Calculated properties

| Compound | Space group | Case | Functional | Remark | Phonon thermal conductivity at room temperature with mean free paths limited to 20 nm by boundary scattering [W/m·K] | Phonon thermal conductivity at room temperature with mean free paths limited to 100 nm by boundary scattering [W/m·K] | Phonon thermal conductivity at room temperature with mean free paths limited to 1000 nm by boundary scattering [W/m·K] |
|---|---|---|---|---|---|---|---|
| 3C-SiC | F-43m | Co on Si's site, charge +1, no free-carrier scattering, 1e20 defects/cm³ | r²SCAN + T-matrix and Boltzmann transport | this method missed its lab check on dopants that give free carriers; the defect's scattering is probably a little low; may not be converged in the phonon mesh | 29.9 | 66.7 | 126 |